Simulation summary

NbMoSe4 (space group Cm, No. 8) by GFN1-xTB (tight binding) => B0 60 GPa
AgCuNiIn (space group P4/mmm, No. 123), 1 + 1 superlattice by MACE-MPA-0 (machine-learned potential) => B0 106 GPa
WMoS4 (space group P-6m2, No. 187) by rev-vdW-DF2 => B0 59 GPa
MgScAu6 (space group P-6m2, No. 187), 1 + 1 superlattice by MACE-MPA-0 (machine-learned potential) => B0 111 GPa